Calculated properties

With PET-MAD-S 1.6 (machine-learned potential), we obtain for SrPbF₄ (P4/mmm, tetragonal) (constrained to the SrCaF₄ lattice) a lowest optical-branch frequency at the BZ center (negative for an imaginary mode) of 95.59 1/cm.

With PBEsol, we obtain for HfZr3N4 (C2/m) a lowest optical-branch frequency at the BZ center (negative for an imaginary mode) of 107.4 1/cm.

With r²SCAN, we obtain for TaNb₂C₃ (Immm, orthorhombic) (under biaxial strain of +2% in the (001) plane) a lowest optical-branch frequency at the BZ center (negative for an imaginary mode) of 120.1 1/cm.

With RPBE, we obtain for β-tin Si (I41/amd) a lowest optical-branch frequency at the BZ center (negative for an imaginary mode) of 132.2 1/cm.

Calculations on KNaF₂ (R3̄m, rhombohedral) with SevenNet-0+D3(BJ) (machine-learned potential) yield a lowest optical-branch frequency at the BZ center (negative for an imaginary mode) of 131.1 1/cm.

Calculations on Pt₂CuAl₆ (I4/mmm, tetragonal) (under biaxial strain of +0.75% in the (001) plane) with MACE-MPA-0 (machine-learned potential) yield a lowest optical-branch frequency at the BZ center (negative for an imaginary mode) of 80.83 1/cm.

With MACE-MPA-0 (machine-learned potential), we obtain for Mg₄SnO₅ (R3̄m, rhombohedral) a lowest optical-branch frequency at the BZ center (negative for an imaginary mode) of -72.54 1/cm.

With PBE, we obtain for Pb2SeTe (R-3m) a lowest optical-branch frequency at the BZ center (negative for an imaginary mode) of 22.11 1/cm.

With PBE, we obtain for ZrAl₃ (Pm3̄m, cubic) (constrained to the RhAl₃ lattice) a lowest optical-branch frequency at the BZ center (negative for an imaginary mode) of 268.9 1/cm.

With PBE+D3(BJ), we obtain for HfTaSe₄ (P2/m, monoclinic) (+2.4% equibiaxial strain in (100), other strain components zero) a lowest optical-branch frequency at the BZ center (negative for an imaginary mode) of 70.46 1/cm.

With vdW-DF, we obtain for PbMgSeTe (R3m, rhombohedral) a lowest optical-branch frequency at the BZ center (negative for an imaginary mode) of 52.08 1/cm.

With PET-OMat-S (machine-learned potential), we obtain for Ta3Hf4ZrSi8 (Pmm2) a lowest optical-branch frequency at the BZ center (negative for an imaginary mode) of -81.13 1/cm.